A Ge_Ir center in B2 AlIr (substitution level 1/16) was studied in HSE06 hybrid DFT, where its energy of substitution equals 4.1 eV.

Ga substituting for Fe (15-fold site) in Fe5Si3 (P63/mcm) (1 in 20) was studied in r2SCAN+rVV10, where its energy of substitution equals 1.0 eV.

Within PET-OMAD-S+D3(BJ) (machine-learned potential), a Ga_In center (site 2 of 5) in triclinic AlIn5PSb5 (P1, No. 1) (substitution level 1/20) is found to have an energy of substitution of 0.0 eV.

A Ca_Mg center (site 1 of 2) in rhombohedral MgBiO3 (magnesium bismuth oxide) (R3, No. 146) (substitution level 1/8) was studied in PET-OMat-S (machine-learned potential), where its energy of substitution equals -1.0 eV.

Zn substituting for Al (next to 1 As and 3 P) in Ga3Al3P5As (P2) (1 in 6) was studied in r2SCAN+rVV10, where its energy of substitution equals 1.5 eV.

Ni substituting for Pd (site 4 of 4) in YPd9In2 (P4/mmm) (1 in 18) was studied in r2SCAN+rVV10 (remark: doubtful: it includes the strain energy of another functional's geometry), where its energy of substitution equals 0.8 eV.

Within MACE-MPA-0 (machine-learned potential), a P_Ge center (site 2 of 3) in orthorhombic Ge2Si (C2221, No. 20) (substitution level 1/32) is found to have an energy of substitution of -0.3 eV.

Within DFT (PBEsol), W substituting for Si in C54 TiSi2 (Fddd) (1 in 24) is found to have an energy of substitution of 2.2 eV.

Within PET-OMat-S+D3(BJ) (machine-learned potential), a Sb_Si center in wurtzite-stannite Cu2MgS4Si (substitution level 1/4) is found to have an energy of substitution of 2.6 eV.

A Re_Mn center in tetragonal Hf2MnB2 (hafnium manganese boride) (P4/mbm, No. 127) (substitution level 1/6) was studied in r2SCAN meta-GGA, where its energy of substitution equals -0.9 eV.

Within HSE06 hybrid DFT, a Cu_Pt center in tetragonal Sc3Pt2Au intermetallic (P4/mmm, No. 123) (substitution level 1/8) is found to have an energy of substitution of 1.9 eV.

A P_O center (next to 1 Ge and 1 Hf) in trigonal Ge2HfO9Sr3 (P-3m1, No. 164) (substitution level 1/27) was studied in r2SCAN+D3(BJ), where its energy of substitution equals 8.2 eV.

Within vdW-DF, Sn substituting for Al in Au5Al2 (P-1) (1 in 8) (remark: doubtful: it includes the strain energy of another functional's geometry) is found to have an energy of substitution of 1.1 eV.

A B_C center (site 3 of 3) in rhombohedral TaNbW2C3 (tantalum niobium tungsten carbide) (R3m, No. 160) (substitution level 1/12) was studied in HSE06 hybrid DFT, where its energy of substitution equals -0.4 eV.

A Nb_Zr center in cubic ScZrRh2 intermetallic (Fm-3m, No. 225) (substitution level 1/8) was studied in HSE06 hybrid DFT, where its energy of substitution equals 1.5 eV.

A Pb_Ge center in tetragonal Be2GeP4Sn (I-4, No. 82) (substitution level 1/4) was studied in DFT (PBEsol), where its energy of substitution equals 1.1 eV.